Calculated properties

Q: What does ωB97M-V//ωB97X-D3(BJ) give for the gas-phase dissociation WCl5(NMe3) → WCl5 + NMe3 (remark: not checked against measurements)?
A: The bond dissociation energy at 0 K is 1.11 eV.

Task: estimate the r2SCAN-D4//ωB97X-D3(BJ) result for the gas-phase dissociation Cu(acac)(thf) → Cu(thf) + acac (acac: acetylacetonato, thf: tetrahydrofuran) (remark: not checked against measurements).
Answer: bond dissociation energy at 0 K 4.02 eV

Task: estimate the PBE0-D3(BJ)//ωB97X-D3(BJ) result for the gas-phase dissociation TiCl3(dmae) → TiCl2(dmae) + Cl (dmae: 2-dimethylaminoethoxo) (remark: not checked against measurements).
Answer: bond dissociation energy at 0 K 3.47 eV

Task: estimate the r2SCAN-D4//ωB97X-D3(BJ) result for the gas-phase dissociation AlMe2(iPr-amd) → AlMe2 + iPr-amd (iPr-amd: N,N'-diisopropylacetamidinato) (remark: not checked against measurements).
Answer: bond dissociation energy at 0 K 4.99 eV

Task: estimate the CCSD(T)//ωB97X-D3(BJ) result for the gas-phase dissociation SnCl2(OEt) → SnCl(OEt) + Cl (remark: not checked against measurements).
Answer: bond dissociation energy at 0 K 1.72 eV

Task: estimate the r2SCAN-D4//ωB97X-D3(BJ) result for the gas-phase dissociation AlCl2(hmds) → AlCl(hmds) + Cl (hmds: bis(trimethylsilyl)amido) (remark: not checked against measurements).
Answer: bond dissociation energy at 0 K 5.06 eV

Q: What does B2GP-PLYP-D3(BJ)//ωB97X-D3(BJ) give for the gas-phase dissociation BMe2(CH2Ph) → BMe(CH2Ph) + CH3 (remark: not checked against measurements)?
A: The bond dissociation energy at 0 K is 4.35 eV.

Q: What does CCSD(T)//ωB97X-D3(BJ) give for the gas-phase dissociation PGMEA → CH3OCH2CH(CH3)OCO + CH3 (parent molecule: 1-methoxy-2-propyl acetate) (remark: not checked against measurements)?
A: The bond dissociation energy at 0 K is 3.99 eV.

Q: What does B2GP-PLYP-D3(BJ)//ωB97X-D3(BJ) give for the gas-phase dissociation BCl2(NiPr2) → BCl2 + NiPr2 (remark: not checked against measurements)?
A: The bond dissociation energy at 0 K is 5.21 eV.

Task: estimate the ωB97M-V//ωB97X-D3(BJ) result for the gas-phase dissociation WF6(thf) → WF5(thf) + F (thf: tetrahydrofuran) (remark: not checked against measurements).
Answer: bond dissociation energy at 0 K 3.68 eV

Q: What does ωB97M-V//ωB97X-D3(BJ) give for the gas-phase dissociation SbMe2(NHtBu) → SbMe(NHtBu) + CH3 (remark: not checked against measurements)?
A: The bond dissociation energy at 0 K is 2.45 eV.

Q: What does CCSD(T)//ωB97X-D3(BJ) give for the gas-phase dissociation AlCl2(OPh) → AlCl2 + OPh (remark: not checked against measurements)?
A: The bond dissociation energy at 0 K is 4.22 eV.